First-principles data

crystal  symmetry  functional  inverse range of the screening [Å⁻¹]
CdSiAs2  Pna21  a fit to the RPA's screening (on r²SCAN's bands)  1.20
Mg2CdAs2  P3m1  a fit to the RPA's screening (on r²SCAN's bands)  1.19
Cs2NaGaI6  Fm-3m  a fit to the RPA's screening (on r²SCAN's bands)  1.13
orthorhombic Cs4 K2 O6  Immm, orthorhombic  a fit to the RPA's screening (on r²SCAN's bands)  1.27